the study of a defect (r2SCAN, against HSE06's band edges) run on BaCu2Te2 (Pnma), interstitial H finished: formation energy of the defect with the Fermi level at mid-gap, under growth conditions that favour it = 1.51 eV